Computed values

[HSE06 on r²SCAN geometries] a-HfO2 with 6.7 OH nm⁻², recoil ejection of O from the surface, T = 0 K, cell area A = 1.19 nm², outward recoil ⊥ surface, O bound to 3 substrate Hf atoms, height −3.17 Å relative to the topmost atom (remark: not checked against measurements; a learned potential made the glass): frozen-geometry removal energy E_rem of neutral O = 9.46 eV